First-principles data

Compound	Symmetry	Case	Functional	Remark	Shortest Ni–Al separation, defect charge +2 [angstrom]	Shortest Ni–As separation, defect charge +1 [angstrom]
cubic ordered AlSb₀.₁₂₅As₀.₈₇₅	F4̄3m	Ni in an interstitial position (Niᵢ), ordered phase of the alloy	DD-RSH-CAM	this charge state isn't settled	2.68	2.39